Calculated properties

isolated system of one neutral arsenic atom and one neutral molybdenum atom, pair energy minus the sum of the isolated-atom energies, lowest state found by scalar-relativistic ωB97M-V (remark: not checked against measurements) => interatomic potential at 0.3 Å 8744.2 eV, interatomic potential at 0.35 Å 5866.4 eV, interatomic potential at 0.4 Å 4065.7 eV, interatomic potential at 0.45 Å 2936.3 eV, interatomic potential at 0.5 Å 2151.6 eV, interatomic potential at 0.6 Å 1133.5 eV
wurtzite aluminum nitride, N-on-Al antisite defect, charge +1, spin 1/2, about Cs symmetry, nucleus: N with 1 N at 1.45 Å and 3 Al at 1.98 to 2.09 Å, 1.45 Å from the atom with the most spin, mean of 2 alike by r2SCAN on HSE06 geometries => e²Qq/h (¹⁴N) 5.97 MHz, site spin magnetisation (Voronoi-cell integration) 0.070 electrons
gas-phase reaction Al(C2H5)2I → AlH(C2H5)I + C2H4 by r2SCAN+rVV10//PBE0-D3(BJ) (remark: the same calculation in ωB97M-V missed its lab check) => ΔrH(298 K) 133.9 kJ/mol
wurtzite gallium nitride in P6_3mc, hexagonal, Sb-for-Ga substitution, neutral, defect concentration 1 × 10²⁰ cm⁻³ by HSE06 (partly with r2SCAN force constants) + T-matrix and Boltzmann transport (remark: the same calculation in r2SCAN missed its lab check) => mean defect scattering rate of 1 THz phonons 0.28 ns⁻¹, mean defect scattering rate of 1.5 THz phonons 2.3 ns⁻¹, mean defect scattering rate of 2 THz phonons 18 ns⁻¹, mean defect scattering rate of 3 THz phonons 150 ns⁻¹, mean defect scattering rate of 4 THz phonons 67 ns⁻¹, mean defect scattering rate of 6 THz phonons 62 ns⁻¹
gas-phase reaction cyclo[C(CH3)CH2CH2CH2CH] → cyclo[C(CH3)CHCH2CHCH] + H2 by transition-state theory on PBE0-D3(BJ) with Lindemann falloff (remark: the same calculation in ωB97M-V missed its lab check on main-group rates) => log10 of the pressure-dependent rate constant in s⁻¹ at 300 °C and 100 Pa of N2 -8.7
gaseous Ni(CO)3(PH3)⁻, doublet, in loosely held pieces, anion of: tricarbonyl(phosphine)nickel by ωB97X-D3(BJ) => Hirshfeld atomic charge of Ni -0.20 e, Hirshfeld atomic spin population of nickel 0.10
the aqueous cleavage of the W-O bond of WO2(OH)-OWO2OH (a cluster model of WO3) by HBr, 3 further explicit waters, etchant at 1 mol/L, its parts already together, a path on which the metal first binds the new group by ωB97M-V/SMD//B3LYP-D4 (remark: this method missed its lab check; includes the metal's uptake of water; the metal may hold too few waters; forms with a further bridge, which can be much lower, were left out) => relative electronic energy of the pre-reactive complex (separated reactants set to zero) -85.7 kJ/mol, TS1 electronic energy relative to the free reactants (W-Br bond forms) -46.2 kJ/mol, electronic energy, with respect to the isolated reactants, of the intermediate with the bond unbroken and a new group other than H2O bound to the metal centre -95.7 kJ/mol, ΔE_elec of the W–O bond-breaking transition state TS2 vs. separated reactants -61.7 kJ/mol, electronic energy of the post-reaction complex with respect to the separated reactants -79.9 kJ/mol
adsorbate-free Si(100) with buckled Si-Si dimers in a p(2×2) arrangement, Si atom (bonded to 2 Cl, and to 2 Si of the surface) of intact adsorbed SiCl2, adsorbed at an areal density of 0.85/nm² by PBEsol ΔSCF on r2SCAN+rVV10 geometries (remark: not checked against measurements; at best metastable, as a reacted form is lower) => shift in Si 2p3/2 core ionisation energy relative to silicon attached to 2 Cl in SiCl2 gas -3.23 eV